| Formula | Symmetry | Functional | Result |
|---|---|---|---|
| ordered CuHgScTe₀.₅S₂.₅ | P1 | HSE06 | theoretical Eg 1.53 eV |
| ordered GaP₀.₇₅Sb₀.₂₅ | P3m1 | MACE-MPA-0 (machine-learned potential) | formation energy from the elements -0.31 eV/atom |